DFT results

TiS (I41md) by r2SCAN → bulk modulus divided by modulus of rigidity 1.37, longitudinal elastic wave velocity (vl) 8.13 km/s, S-wave velocity VS 4.94 km/s, Debye velocity 5.46 km/s, Debye temperature (ΘD) 662 K, minimum lattice thermal conductivity 1.7 W/(m·K)
SnS2 (R-3m) by r2SCAN+rVV10 → electron effective mass in the ab plane 0.35 m_0, me*[001] 0.62 m_0
Ca4InSnN2 (Amm2) by r2SCAN → Ca 3d PDOS at EF (states/eV/Ca atom) 0.083, In 5s PDOS at EF (states/eV/In atom) 0.063, In 5p PDOS at EF (states/eV/In atom) 0.33, Sn 5s PDOS at EF (states/eV/Sn atom) 0.029, Sn 5p PDOS at EF (states/eV/Sn atom) 0.52, N 2p PDOS at EF (states/eV/N atom) 0.12
LiAuS (Fddd) by r2SCAN → stiffness matrix element C44 12.9 GPa, stiffness matrix element C55 18.6 GPa, stiffness matrix element C66 10.8 GPa
SrAg2InGe (Imm2) by r2SCAN → stiffness matrix element C44 26.0 GPa, stiffness matrix element C55 24.9 GPa, stiffness matrix element C66 17.1 GPa
Sr2NCl (R-3m) by r2SCAN → B0 53 GPa
SrAuScTe3 (P21/m) by r2SCAN+rVV10 → stiffness matrix element C11 52.1 GPa, stiffness matrix element C12 23.6 GPa, stiffness matrix element C13 38.3 GPa, stiffness matrix element C22 90.1 GPa, stiffness matrix element C23 32.7 GPa, stiffness matrix element C33 59.5 GPa
PrPS4 (I41/acd) by r2SCAN → electron effective mass in the ab plane 2.6 m_0, me*[001] 1.8 m_0
Sr3Au7Ge4 (Imm2) by r2SCAN → atomic volume 21.2 Å³ per atom
ordered LaNi2Ga1.5Al0.5 (P-4m2) by r2SCAN → La 5d PDOS at EF (states/eV/La atom) 0.82, La 4f PDOS at EF (states/eV/La atom) 0.084, Ni 3d PDOS at EF (states/eV/Ni atom) 0.58, Ga 4s PDOS at EF (states/eV/Ga atom) 0.053, Ga 4p PDOS at EF (states/eV/Ga atom) 0.62, Al 3p PDOS at EF (states/eV/Al atom) 0.57
CaMgPt2Ga4 (Amm2) by r2SCAN → electric field gradient Vzz at Ca 3.58 ×10²¹ V/m², quadrupole asymmetry parameter for calcium 0.88, modulus of the calcium nuclear quadrupole coupling e²Qq/h 3.53 MHz, highest Ca NQR frequency 0.694 MHz, electric field gradient Vzz at Mg 1.82 ×10²¹ V/m², quadrupole asymmetry parameter for magnesium 0.92
La4BiPTe2 (P2/m) by r2SCAN+rVV10 (remark: metallic, and in good metals electrons carry most of the heat) → bulk modulus divided by modulus of rigidity 1.84, longitudinal elastic wave velocity (vl) 4.00 km/s, S-wave velocity VS 2.24 km/s, Debye velocity 2.50 km/s, Debye temperature (ΘD) 232 K, minimum lattice thermal conductivity 0.46 W/(m·K)
Ag2HgSiTe3Se (Cm) by r2SCAN+rVV10 → shear modulus 11.4 GPa, modulus of elasticity 31.0 GPa, Poisson coefficient 0.37, ρ 6.42 g/cm³, B 38.2 GPa, universal anisotropy index A^U 1.7
Na2LaScTe4 (P2/m) by r2SCAN+rVV10 → electron effective mass mn* (density of states) 1.3 m_0, effective density of states in the conduction band at 300 K 3.5e+19 cm^-3, gap to the next-higher conduction band 0.05 eV, hole effective mass mh* 0.59 m_0, hole DOS mass mdh 0.84 m_0, effective density of states in the valence band at 300 K 1.9e+19 cm^-3
PdBr3F (C2/m) by r2SCAN → reflectivity at 450 nm 31 %, reflectivity at 550 nm 36 %, reflectivity at 633 nm 38 %, reflectivity at 650 nm 39 %
NaIn(BF4)2 (P-3) by r2SCAN → hull distance 8 meV atom⁻¹, energy of cohesion 4.85 eV per atom, ρ 2.90 g/cm³
Y2MgC (P63/mmc) by r2SCAN → B0 54 GPa
RhPdGe2 (Pmc21) by r2SCAN → interband ε2 at 3 eV 16, interband ε2 at 5 eV 12
Zr3TaCr8 (R3m) by r2SCAN → E_f 0.15 eV per atom
Li2TlPuCl8 (Cmmm) by r2SCAN+rVV10 → magnetization 0.20 T
Sc2Cr4Co3C3 (C2/c) by r2SCAN → mean Bader charge on scandium atoms 1.63 e, mean Bader charge on chromium atoms 0.90 e, mean Bader charge on cobalt atoms -0.70 e, mean Bader charge on carbon atoms -1.59 e
SrS2 (C2/c) by r2SCAN+rVV10 → electron effective mass mn* (density of states) 2.0 m_0, effective density of states in the conduction band at 300 K 7.3e+19 cm^-3, gap to the next-higher conduction band 0.17 eV, hole effective mass mh* 1.3 m_0, hole DOS mass mdh 3.3 m_0, effective density of states in the valence band at 300 K 1.5e+20 cm^-3
Ba8PtGa2 (C2/m) by r2SCAN → electronic density of states at the Fermi level N(EF) 0.58 per eV per atom
ordered Ba0.5Sr0.5Mg0.5Zn0.5 (P4mm) by r2SCAN → reflectivity at 450 nm 57 %, reflectivity at 550 nm 59 %, reflectivity at 633 nm 54 %, reflectivity at 650 nm 54 %
BaLaMg2Co (P4/mmm) by r2SCAN → minimum La–Co interatomic distance 2.50 angstrom, minimum Mg–Co interatomic distance 2.69 angstrom, minimum Ba–Mg interatomic distance 3.67 angstrom
K3Li2AlF9 (P-3m1) by r2SCAN → volume-normalized absorption cross section of a small nanosphere in water (400–700 nm) 0.21 μm²/μm³, volume-normalized absorption cross section of a small nanosphere in water (700–1350 nm) 8.6 μm²/μm³
Ba2ZnAl4Si3 (P-4m2) by r2SCAN → shear modulus 39.5 GPa, modulus of elasticity 97.3 GPa, Poisson coefficient 0.23, ρ 4.05 g/cm³, B 60.2 GPa, universal anisotropy index A^U 0.47
LiNiPdO4 (Imma) by r2SCAN+U → spin splitting between the valence band edges 0.46 eV, E_CBM(opposite spin) − E_CBM 0.92 eV
VFe8 (I4/mmm) by r2SCAN → magnetic moment on the vanadium atom -1.75 Bohr magnetons
PbCd(SeO3)2 (R-3) by r2SCAN → average Bader volume of Pb 22.8 Å³, average Bader volume of Cd 14.4 Å³, average Bader volume of Se 13.2 Å³, average Bader volume of O 15.1 Å³
La2MgAu4Al3 (P-4m2) by r2SCAN → interband ε2 at 0.5 eV 94, interband ε2 at 0.75 eV 41, interband ε2 at 1 eV 30, interband ε2 at 1.25 eV 25, interband ε2 at 1.5 eV 19, interband ε2 at 2 eV 14
Rb2PuBr6 (Fm-3m) by r2SCAN+U → minimum Pu–Br interatomic distance 2.75 angstrom, minimum Rb–Br interatomic distance 3.88 angstrom